crystal, space group, system, theory, remark, magnetic moment per atom [Bohr magnetons per atom], lab value
Al2FeF9, P-3m1, -, DFT (LDA), -, 0.42, -
YFe2, P63/mmc, spins ferromagnetic, WC, -, 0.94, YFe2 (Fd-3m): saturation moment per atom = 0.967 μB (0 K)
Ti3NiCu2S8, R-3m, ε_biax = +0.8% in the (0001) plane, DFT-PBE, -, 0.11, -
PtCo2PdGe2, P-6m2, -, DFT (LDA), -, 0.30, -
Ni5Pd3, Pm, ε_biax = +2.4% in the (001) plane, AM05, -, 0.55, -
CuF2, -, sheet, DFT-r2SCAN, -, 0.33, -
HgFePb2O4, P4/mmm, -, WC, -, 0.39, -
VMn2Cs3O6, P-1, -, DFT-r2SCAN, -, 0.50, -
VZrSr2S6, P-3m1, -, optB86b-vdW, -, 0.05, -
CuCs2F6, Fm-3m, [111] axis strained uniaxially by -3%, DFT-PBE, -, 0.11, -
CoNiAl2, P2/m, +0.75% biaxial strain in the (010) plane, DFT-PBEsol, -, 0.18, -
Ti4Mn2Si2Ge3, Ibam, -, DFT-PBE, -, 0.00, -
RuHfSr2O6, I4/m, ε_biax = +1% in the (100) plane, RPBE, -, 0.20, -
LiNbO3-type manganese metastannate, -, ε_biax = -1% in the (0001) plane, DFT-PBEsol, -, 0.00, -
MnCuSb, I-4m2, "under biaxial strain of +2% in the (100) plane, other dimensions fixed", DFT-PBE, -, 0.00, -
Co3Li4OF8, Cm, ε_biax = +2% in the (100) plane, DFT-r2SCAN, -, 0.56, -
PtCo4Ge, P-6m2, -, TPSS, -, 1.00, -
VMnFe4, P63mc, on the lattice of TaMnFe4, DFT-PBEsol, doubtful, 1.28, -
AgCo3, P-6m2, -, DFT-PBE, -, 1.21, -
NbRuSr2O6, I4/m, ε_biax = +0.75% in the (001) plane, DFT-PBE, -, 0.10, -
VTi2HfO8, Cm, -, r2SCAN+rVV10, -, 0.08, -
NdMg4Ca, F-43m, -, DFT-PBEsol, not the ground state, 0.67, -
RuPO3, -, two-dimensional structure, DFT-r2SCAN, -, 0.00, -
CaCr2P2O10, Fddd, -, DFT-r2SCAN, -, 0.27, -
Mn2Zr, Fd-3m, at the lattice parameters of ZrZn2, LDA (VWN), -, 0.65, -
MoNbV2O8, Cmmm, -, DFT-PBE, -, 0.33, -
Ni2Mn2N, Cmmm, at a pressure of 3 GPa, DFT-PBE, -, 1.22, -
V3TaO8, Amm2, [010] axis strained uniaxially by +0.5%, DFT-PBEsol, -, 0.33, -
NbV3S8, C2/m, -, DFT (LDA), -, 0.16, -
RuCrAs2, Pmc21, -, SCAN, -, 0.72, -
Hf3Co3Ge2Si, P-6, -, DFT-PBEsol, doubtful, 0.03, -
CrVCl6, -, "two-dimensional structure, strained +1.5% along both in-plane axes", DFT-PBE, -, 0.62, -